According to DFT-r2SCAN, an O vacancy with added H and F near the interface of monoclinic HfO2(001) on amorphous SiO2 (0.2 Å into the monoclinic HfO2 from interface 1) (remark: one site in one model; the same calculation in HSE06 missed its lab check) has an E(0/-2) − Ev, m-HfO2 of 4.52 eV.